Computed values

HfZrO4 (space group Pc), F on O's site next to Si on Hf's site, polar orthorhombic phase, Hf and Zr in alternate (001) planes, charge 0, spin 1/2, on the O site with 2 Hf and 1 Zr at a mean 2.11 Å, about C1 symmetry, nucleus: O with 1 Si at 1.70 Å and 2 Zr at 2.11 to 2.26 Å, 1.7 Å from the atom with the most spin by r2SCAN on HSE06 geometries (remark: this charge is never the stable one) -> oxygen-17 quadrupole coupling constant (QCC) -3.05 MHz, net spin within the atom's Voronoi cell 0.037 electrons
monoclinic HfO2 (space group P21/c), Sn on Hf's site next to Zr on Hf's site, charge -1, spin 1/2, about C1 symmetry, nucleus: O with 1 Zr at 2.02 Å, 1 Hf at 2.10 Å and 1 Sn at 2.10 Å, 2.1 Å from the atom with the most spin by r2SCAN on HSE06 geometries (remark: this charge is never the stable one) -> oxygen-17 quadrupole coupling constant (QCC) -2.64 MHz, net spin within the atom's Voronoi cell 0.064 electrons
low quartz (SiO2), Ge_Si–Cu_i complex, charge +2, spin 1/2, about C1 symmetry, nucleus: O with 1 Si at 1.68 Å, 1 Ge at 1.78 Å and 1 Cu at 2.16 Å, 2.16 Å from the atom with the most spin by r2SCAN on HSE06 geometries (remark: the sign means little, as η is near 1) -> oxygen-17 quadrupole coupling constant (QCC) 5.59 MHz
corundum (Al2O3), Ga_Al–Mg_Al complex, charge +2, spin 3/2, about C1 symmetry, nucleus: O with 3 Al at 1.90 to 2.00 Å, with the most spin by r2SCAN on HSE06 geometries -> oxygen-17 quadrupole coupling constant (QCC) -10.8 MHz, net spin within the atom's Voronoi cell 0.722 electrons
α-quartz GeO2, Al_Ge–Al_Ge complex, charge -1, spin 1/2, about C1 symmetry, nucleus: O with 1 Ge at 1.70 Å and 1 Al at 1.72 Å, 2.88 Å from the atom with the most spin by r2SCAN on HSE06 geometries -> oxygen-17 quadrupole coupling constant (QCC) -5.85 MHz, net spin within the atom's Voronoi cell 0.044 electrons
bixbyite In2O3 (space group Ia-3), Ga_In–Ga_In complex, charge +1, spin 1/2, on the In site with 6 O at a mean 2.18 Å and the In site with 6 O at a mean 2.19 Å, about C1 symmetry, nucleus: O with 4 In at 2.13 to 2.27 Å, 2.65 Å from the atom with the most spin by r2SCAN on HSE06 geometries -> oxygen-17 quadrupole coupling constant (QCC) -1.35 MHz, net spin within the atom's Voronoi cell 0.110 electrons
zircon (ZrSiO4), La_Zr defect, charge 0, spin 1/2, about C1 symmetry, nucleus: O with 1 Si at 1.66 Å and 2 Zr at 2.21 to 2.30 Å, 2.27 Å from the atom with the most spin by DFT-HSE06 (remark: the defect's images may have set the spin's place; the sign means little, as η is near 1) -> oxygen-17 quadrupole coupling constant (QCC) 4.12 MHz, η_EFG 0.90
tetragonal SrTiO3, Pt_Ti defect, charge +1, spin 1/2, about C1 symmetry, nucleus: O with 1 Pt at 1.94 Å, 1 Ti at 2.04 Å and 3 Sr at 2.66 to 2.78 Å, 1.94 Å from the atom with the most spin by r2SCAN on HSE06 geometries (remark: some of the distortion may be the host's own) -> oxygen-17 quadrupole coupling constant (QCC) -6.54 MHz, net spin within the atom's Voronoi cell 0.119 electrons
hafnon (HfSiO4), F_O–v_O complex, charge -2, spin 1/2, about Cs symmetry, nucleus: O with 1 Si at 1.62 Å and 2 Hf at 2.11 to 2.25 Å, 3.91 Å from the atom with the most spin, mean of 2 alike by DFT-HSE06 (remark: the sign means little, as η is near 1) -> oxygen-17 quadrupole coupling constant (QCC) 2.60 MHz, η_EFG 1
β-Ga2O3 (space group C2/m), F_O–Fe_Ga complex, charge 0, spin 2, on the O site with 3 Ga at a mean 1.91 Å and the Ga site with 6 O at a mean 2.00 Å, about C1 symmetry, nucleus: O with 3 Ga at 1.84 to 2.03 Å and 1 Fe at 2.13 Å, 2.13 Å from the atom with the most spin by PBEsol on HSE06 geometries (remark: the sign means little, as η is near 1) -> oxygen-17 quadrupole coupling constant (QCC) 2.72 MHz
rutile TiO2 (space group P42/mnm), Os on Ti's site, charge +3, spin 1/2, about D2h symmetry, nucleus: O with 3 Ti at 1.85 to 2.00 Å, 4.61 Å from the atom with the most spin, mean of 4 alike by r2SCAN on HSE06 geometries -> oxygen-17 quadrupole coupling constant (QCC) 1.38 MHz, net spin within the atom's Voronoi cell 0.002 electrons
monoclinic ZrO2 (space group P21/c), vanadium (V, which isn't a vacancy) on Zr's site, charge +2, spin 1/2, about C1 symmetry, nucleus: O with 3 Zr at 2.05 to 2.16 Å, 2.61 Å from the atom with the most spin by r2SCAN on HSE06 geometries (remark: a lower, rearranged state exists) -> oxygen-17 quadrupole coupling constant (QCC) -1.15 MHz, net spin within the atom's Voronoi cell 0.102 electrons
B4 ZnO, Re_Zn defect, charge +2, spin 3/2, about Cs symmetry, nucleus: O with 1 Re at 1.92 Å and 3 Zn at 2.03 to 2.15 Å, 1.92 Å from the atom with the most spin by r2SCAN on HSE06 geometries -> oxygen-17 quadrupole coupling constant (QCC) 2.65 MHz, net spin within the atom's Voronoi cell 0.125 electrons
cubic Y2O3, Ge_Y–Si_Y complex, charge +1, spin 1/2, on the Y site with 6 O at a mean 2.28 Å and the Y site with 6 O at a mean 2.28 Å, about C1 symmetry, nucleus: O with 3 Y at 2.17 to 2.24 Å, 2.59 Å from the atom with the most spin, the higher in isotropic coupling's size of 2 such by r2SCAN on HSE06 geometries (remark: this charge is never the stable one) -> oxygen-17 quadrupole coupling constant (QCC) -2.21 MHz, net spin within the atom's Voronoi cell 0.085 electrons
MgO (space group Fm-3m), Li on Mg's site next to N on O's site, charge 0, spin 1, about C2v symmetry, nucleus: O with 6 Mg at 2.09 to 2.13 Å, 2.96 Å from the atom with the most spin, mean of 4 alike by DD-PBE0 on HSE06 geometries (remark: the sign means little, as η is near 1) -> oxygen-17 quadrupole coupling constant (QCC) -0.49 MHz
hexagonal La2O3 (space group P-3m1), v_O–H_i complex, charge -3, spin 1, on the O site with 4 La at a mean 2.39 Å, about C3v symmetry, nucleus: O with 4 La at 2.30 to 2.50 Å, 2.5 Å from the atom with the most spin, mean of 3 alike by r2SCAN on HSE06 geometries (remark: not fully relaxed) -> oxygen-17 quadrupole coupling constant (QCC) -1.31 MHz, net spin within the atom's Voronoi cell 0.104 electrons